Neutral antisite Ga on the Co sublattice (Ga_Co) in GaCoRuSi [F4̄3m] (32-atom supercell, referenced to the pure elements) was studied in r2SCAN, where its formation energy E_f equals 3.1 eV.